Calculated properties

Formula, Space group, Functional, Result, lab value
rhombohedral Ni-Cu-Al compound NiCu2Al, R3m, PET-OMat-S (machine-learned potential), elastic constant C44 52.14 GPa; Poisson's ratio (Hill average) 0.340; longitudinal speed of sound in a polycrystal 5.281 km/s; transverse speed of sound in a polycrystal 2.603 km/s; elastic Debye temperature 377.1 K, -
RuNi4, I4/m, PET-OMat-S (machine-learned potential), elastic constant C44 140.6 GPa; Poisson's ratio (Hill average) 0.287; longitudinal speed of sound in a polycrystal 5.794 km/s; transverse speed of sound in a polycrystal 3.166 km/s; elastic Debye temperature 467.9 K, -
hexagonal Sc-Ag-Zn compound ScAg3Zn2, P6_3/mmc, SevenNet-0 (machine-learned potential), elastic constant C44 10.27 GPa; Poisson's ratio (Hill average) 0.422; longitudinal speed of sound in a polycrystal 3.539 km/s; transverse speed of sound in a polycrystal 1.301 km/s; elastic Debye temperature 169.0 K, -
Ti2Pd2AlSb, I-42d, MACE-MPA-0 (machine-learned potential), elastic constant C44 41.29 GPa; Poisson's ratio (Hill average) 0.344; longitudinal speed of sound in a polycrystal 4.778 km/s; transverse speed of sound in a polycrystal 2.332 km/s; elastic Debye temperature 293.1 K, -
FeIr2Pt, I-4m2, PET-OMat-S (machine-learned potential), elastic constant C44 196.0 GPa; Poisson's ratio (Hill average) 0.158; longitudinal speed of sound in a polycrystal 4.495 km/s; transverse speed of sound in a polycrystal 2.865 km/s; elastic Debye temperature 390.7 K, -
PtPd5Ag4, P4/mmm, GGA-PBEsol, elastic constant C44 76.39 GPa; Poisson's ratio (Hill average) 0.363; longitudinal speed of sound in a polycrystal 4.377 km/s; transverse speed of sound in a polycrystal 2.032 km/s; elastic Debye temperature 274.1 K, -
tetragonal Cr-Ru-Al compound CrRu5Al4, P4/mmm, SevenNet-l3i5 (machine-learned potential), elastic constant C44 64.05 GPa; Poisson's ratio (Hill average) 0.353; longitudinal speed of sound in a polycrystal 6.077 km/s; transverse speed of sound in a polycrystal 2.898 km/s; elastic Debye temperature 408.0 K, -
chalcopyrite SnCdAs2, -, rev-vdW-DF2, elastic constant C44 28.54 GPa; Poisson's ratio (Hill average) 0.305; longitudinal speed of sound in a polycrystal 3.763 km/s; transverse speed of sound in a polycrystal 1.992 km/s; elastic Debye temperature 214.2 K, "transverse speed of sound 2.06 km/s, Debye temperature 234 K (from lattice thermal conductivity and specific heat near 4 K)"
wurtzite AlAs, P6_3mc, PET-OMat-S (machine-learned potential), elastic constant C44 34.45 GPa; Poisson's ratio (Hill average) 0.249; longitudinal speed of sound in a polycrystal 5.800 km/s; transverse speed of sound in a polycrystal 3.353 km/s; elastic Debye temperature 386.6 K, "AlAs (F-43m): Poisson's ratio 0.27, longitudinal speed of sound 5.7 km/s (approximate, derived from GaAs/AlAs superlattice line frequencies with elastic model, along growth axis, Raman folded acoustic phonons); AlAs (cubic, F-43m): Debye temperature 417 K (300 K)"
AuSnSb2, I-42d, PET-MAD-S 1.6 (machine-learned potential), elastic constant C44 17.08 GPa; Poisson's ratio (Hill average) 0.404, -
B1 PuSe, -, GGA-PBEsol, elastic constant C44 19.39 GPa; largest spin moment on one atom 5.045 μB; Poisson's ratio (Hill average) 0.274; longitudinal speed of sound in a polycrystal 3.405 km/s; transverse speed of sound in a polycrystal 1.899 km/s; elastic Debye temperature 218.0 K, -
tetragonal Ta-Ir compound TaIr, P4/mmm, PET-OMat-S (machine-learned potential), elastic constant C44 117.7 GPa; Poisson's ratio (Hill average) 0.330; longitudinal speed of sound in a polycrystal 4.529 km/s; transverse speed of sound in a polycrystal 2.280 km/s; elastic Debye temperature 301.2 K, -